Q: What does LDA give for a neutral Zn vacancy in ZnAl2Se4 in I-4 (35-atom cell)?
A: The net μ_spin per cell is 1.986 μB and the largest on-site spin moment is 0.364 μB.

Task: estimate the r2SCAN result for the MgTaN2(110) surface in No. 123 (8.7 Å film) (remark: doubtful).
Answer: work function 2.56 eV

Task: estimate the PBE0@PBE result for a (110)-cut slab of InAs (about 9 Å thick).
Answer: calculated band gap 2.07 eV

Q: What does HSE06@PBE give for the MgZnSSe(11-20) surface in No. 156 (12.1 Å film)?
A: The electron affinity (EA) is 3.44 eV.